Computed values

Compound & Symmetry & Case & Theory & Volume per atom [A^3/atom] \\
\hline
tetragonal Al1 In2 N4 Sc1 & #82 & - & MACE-MPA-0 (machine-learned potential) & 14.2 \\
cubic Si7 Sn1 & #215 & ε_[110] = +1.5%, uniaxial & r2SCAN & 21.9 \\
triclinic In2 S1 Se1 & #2 & - & PBE+D3(BJ) & 24.6 \\
rhombohedral As7 Ga3 In4 & #160 & - & SevenNet-l3i5+D3(BJ) (machine-learned potential) & 26.1 \\